Calculated properties

formula	symmetry	case	method	remark	result
H-covered 4H-SiC(0001) with bilayer steps, apart from the reacting sites	-	reaction SiHCl3(g) → SiCl3* + H* (dissociative adsorption) at two neighbouring atoms of a step's edge (bare C and bare C), periodic surface cell, 2.62 nm²	rev-vdW-DF2//r2SCAN+rVV10	not checked against measurements	adsorption energy before reaction (negative if bound) -0.36 eV; reaction energy (from the separated reactants to the product) -3.37 eV
atomic O adlayer on Al/Rh-terminated RhAl(110)	-	cell cross-section 1.01 nm^2	rev-vdW-DF2	not checked against measurements; the surface itself rearranges	mean formation energy per adsorbate (8.9 per nm², against O2(g)) -3.02 eV; mean formation energy per adsorbate (9.9 per nm², against O2(g)) -2.98 eV; mean formation energy per adsorbate (11.9 per nm², against O2(g)) -2.83 eV
GaInZnO4	R3m	barium substituting for gallium (Ba_Ga)	r2SCAN with HSE06 band edges	such peaks were too low in GaN; this method missed its lab check on levels	emission peak if radiative (electron capture at charge 0) 0.72 eV
gaseous Ni(acnac)2	-	acnac: 4-methylamino-3-penten-2-onato	ωB97M(2)//PBE0-D3(BJ)	a ground state's spin is unsure	energy of the singlet relative to the triplet -43.6 kJ/mol
amorphous HfO2 film surface with an areal OH density of 6.7/nm²	-	reaction [C4H10O3Si]H* + HfCp(NMe2)3 → [C4H10O3Si]Hf(C5H5)(NMe2)2* + HNMe2 (HfCp(NMe2)3 = (cyclopentadienyl)tris(dimethylamido)hafnium) at a full inhibitor layer of butyltrihydroxysilane (bound by Si(nBu)(OH)3 + OH* → SiC4H11O3* + H2O; 4.2 per nm²), less one molecule per cell,, simulation cell cross-section 1.19 nm²	rev-vdW-DF2//r2SCAN+rVV10	not checked against measurements; one patch of a glass that a learned potential made; the reference layer relaxed to a lower form; the separated products may be too high	reaction energy (from the separated reactants to the separated products) -1.21 eV
amorphous Si3N4 with 4.3 NH2 and 4.3 NH per nm²	-	reaction N-H* + Ti(NMe2)4 → N-Ti(NMe2)3* + HNMe2 (Ti(NMe2)4 = tetrakis(dimethylamido)titanium) at a full inhibitor layer of acetic acid (bound by AcOH + NH2* → C2H3O2* + NH3; 4.3 per nm²), 1.16 nm² cell, gas at 10 Pa	transition-state theory on optB88-vdW//r2SCAN+rVV10	not checked against measurements; its edge-sharing tetrahedra may be unusually reactive; one patch of a glass that a learned potential made; the slab has a lower form; with estimated vibrations	Arrhenius activation energy of the reaction from the adsorbed state (250 °C) 1.51 eV; log10 of the rate constant of the reaction from the adsorbed state in s⁻¹ (250 °C) -4.3; log10 of the reverse rate constant in s⁻¹ (250 °C) 12.9; log10 of the reaction probability per collision (250 °C) -13.5
bare Mo(110)	-	reaction [O]* + MoO2Cl2 → Cl* + [O]MoO2Cl* at a full inhibitor layer of acetic acid (bound by AcOH → C2H3O* + O* + ½ H2; 3.9 per nm²), 1.54 nm² cell, gas at 10 Pa	transition-state theory on optB88-vdW//r2SCAN+rVV10	not checked against measurements; an unconfirmed saddle; the product can fall back, so it assumes a further step that takes 1 s; with estimated vibrations	log10 of the net rate per site in s⁻¹, ignoring competing reactions (250 °C) -4.3; log10 of the net rate per site in s⁻¹, ignoring competing reactions (400 °C) -4.1; log10 of the net rate per site in s⁻¹, ignoring competing reactions (550 °C) -5.9
EtOH adsorbed on amorphous SiO2 with 4.1 Si-CH3 per nm²	-	coverage 0.69 × 10¹⁴ cm⁻², molecular state	r2SCAN+rVV10	not checked against measurements; one small patch, and a learned potential made the glass	adsorption energy (negative if bound) -0.50 eV
Ru adatom on the (10-12) surface of hcp Ru	-	most stable termination, unreconstructed	PBEsol + transition-state theory with r2SCAN vibrations	the same calculation in r2SCAN missed its lab check	log10 of the defect's own diffusion coefficient in cm²/s at 300 °C (along [010]) -11.9; log10 of the surface mass-transport diffusivity δD in cm³/s at 100 °C (along [010]) -30.1; log10 of the surface mass-transport diffusivity δD in cm³/s at 300 °C (along [010]) -23.2; log10 of the surface mass-transport diffusivity δD in cm³/s at 400 °C (along [010]) -21.2
HCOOH(ads) → HCOO(ads) + H(ads) on Rh(111) at a CH3C precoverage of 4.0 nm⁻²	-	cell cross-section 1.01 nm^2	harmonic transition-state theory on RPBE//rev-vdW-DF2	-	log10 of the forward rate constant in s⁻¹ (200 °C) 11.3; log10 of the forward rate constant in s⁻¹ (300 °C) 11.6; log10 of the forward rate constant in s⁻¹ (400 °C) 11.8; log10 of the backward rate constant in s⁻¹ (300 °C, per site at unit coverages) 8.3
parallel bilayer of H-MoTe2 midway between AbA BcB and AbA CaC stacking	-	strain: -2% biaxial, stacking order: bottom → top, anions: uppercase	r2SCAN+rVV10	not checked against measurements	energy relative to AbA BcB stacking 16.48 meV per unit cell; interlayer spacing between the facing atomic planes 3.741 Å
gaseous Sn(OH)2	-	name: dihydroxotin	binary-encounter-Bethe (BEB) theory on Hartree-Fock orbitals with an ωB97M-V threshold	not checked against measurements	total electron-impact ionization cross section at 10 eV 0.0191 Å²; total electron-impact ionization cross section at 12 eV 0.342 Å²; total electron-impact ionization cross section at 15 eV 1.07 Å²; total electron-impact ionization cross section at 20 eV 2.62 Å²; total electron-impact ionization cross section at 30 eV 4.86 Å²; total electron-impact ionization cross section at 50 eV 6.69 Å²
tetragonal (P42/nmc) Hf0.5Zr0.5O2 doped with 6.25 at.% Ge (cation basis)	-	coherent with the (001) plane of the polar phase at +1% biaxial strain, in its own most stable orientation, one SQS supercell (Hf15Zr15Ge2O64)	r2SCAN	the same calculation in r2SCAN+rVV10 missed its lab check; the tetragonal cell is distorted, and is tetragonal only on average	mean static permittivity (at fixed strain) 28.1; static permittivity normal to the film (at fixed strain, with its fourfold axis in the film's plane) 34.3; lowest principal static permittivity (at fixed strain) 18.2; middle principal static permittivity (at fixed strain) 29.8; highest principal static permittivity (at fixed strain) 36.3
an intermediate of the gas-phase ligand exchange BBr3 + AlH3 → BHBr2 + AlH2Br	-	singlet, with both the old and the new bonds	PBE0-D3(BJ)//ωB97X-D3(BJ)	not checked against measurements	enthalpy at 298 K relative to the separated reactants -122.2 kJ/mol
anatase TiO2 with 3 Sc_Ti + 1 Sc_i per 12 f.u.	-	energetically preferred among sampled configurations, mechanically free, P1 structure, axes a ≤ b of the anatase parent cell	LDA	the same calculation in PBEsol on the r2SCAN+rVV10 structure missed its lab check	optical permittivity along a 5.95; optical permittivity along b 5.68; optical permittivity along c 5.48
magnesium-doped ZrO2 in the polar Pca2_1 phase, Mg on 3.12% of cation sites with compensating V_O on 1.56% of O sites	-	(001) film with εxx = εyy = +3% in the film plane, one Zr31MgO63 SQS supercell, homogeneous reversal via space group Pbcm, O atoms traversing the cation planes	r2SCAN+rVV10	this method missed its lab check; real films switch at far lower fields	intrinsic coercive field from the path's steepest slope (forward) 13.4 MV/cm; intrinsic coercive field from the path's steepest slope (backward) 13.4 MV/cm
Rh vacancy on Rh-terminated Pnma Rh2Si(100)	-	most stable termination, unreconstructed	r2SCAN	this method missed its lab check on pure metals' adatoms; a lower path may exist; a lower form of the defect may exist	migration barrier (across [010]) 2.33 eV; activation energy of diffusion, formation plus migration (across [010], stoichiometric crystal at 300 °C) 2.60 eV
reaction of [TaO(OH)3(H2O)2] with C4H6O5 in water to give [Ta(C4H4O5)(OH)3(H2O)] and 2 H2O	-	ligand, in any protonation state: L-malate	LC-ωPBE-D3(BJ)/SMD//B3LYP-D4 with no outer waters	not checked against measurements, and ωB97M-V/SMD's mean absolute error on binding constants is 8.1 log units	log10 of the equilibrium constant at 25 °C 11.9
cubic Y2O3	Ia-3	lead substituting for yttrium (Pb_Y), Wyckoff 8a site with 6 O neighbours, mean distance 2.28 Å, chemical potentials set to the elemental phases	rev-vdW-DF2 with HSE06 band edges	not checked against measurements	formation energy with Fermi level in mid gap 6.89 eV; most stable charge with Fermi level in mid gap -1 e
SiF on (010)-oriented NiSi with a mixed Ni/Si terminating layer (crystal axes chosen so that b < a < c)	-	-	r2SCAN+rVV10//rev-vdW-DF2	the same calculation in rev-vdW-DF2 missed its lab check	formation energy (against HF(g), SiH4(g) and H2(g)) -2.20 eV
amorphous TiO2 network	-	one Ne atom, at the TS, bottleneck of one cell, ring = 5 Ti + 5 O, d(bottleneck center–nearest atom) = 1.79 Å in the unperturbed host, guest–host d_min = 2.18 Å for Ne···O	r2SCAN+rVV10	a learned potential made the glass	harmonic wavenumber of the guest with the glass held still (highest mode) 430 cm-1; harmonic wavenumber of the guest with the glass held still (2nd highest mode) 260 cm-1
gas-phase protolysis ScCp3 + HCl → ScCp2Cl + CpH	-	-	ωB97M-V//ωB97X-D3(BJ)	this method missed its lab check on transition metals' reaction enthalpies	reaction enthalpy at 298 K -96.0 kJ/mol; Gibbs energy of reaction at 100 °C and 1 bar -118.9 kJ/mol; Gibbs energy of reaction at 200 °C and 1 bar -124.5 kJ/mol; Gibbs energy of reaction at 300 °C and 1 bar -129.9 kJ/mol; Gibbs energy of reaction at 400 °C and 1 bar -135.0 kJ/mol
Ir	Fm-3m	slip by 1/2[110] on the (001) plane	r2SCAN	-	slip vector length 2.719 Å
hydroxylated monoclinic ZrO2 (-111) surface with a bridging OH density of 4.5 nm⁻²	-	reaction Ru(tmm)(CO)3 → Ru(tmm)(CO)2* + CO (Ru(tmm)(CO)3 = tricarbonyl(trimethylenemethane)ruthenium) at a full inhibitor layer of aniline (bound by aniline + OH* → C6H6N* + H2O; 2.3 per nm²), less one molecule per cell,, 1.33 nm² periodic slab, gas held at 10 Pa	transition-state theory on r2SCAN+rVV10	not checked against measurements; an unconfirmed saddle; with estimated vibrations	Arrhenius activation energy of the reaction from the adsorbed state (250 °C) 1.90 eV; log10 of the prefactor of the reaction from the adsorbed state in s⁻¹ (250 °C) 13.1; log10 of the rate constant of the reaction from the adsorbed state in s⁻¹ (250 °C) -5.3; log10 of the reverse rate constant in s⁻¹ (250 °C) 7.3; log10 of the reaction probability per collision (250 °C) -13.1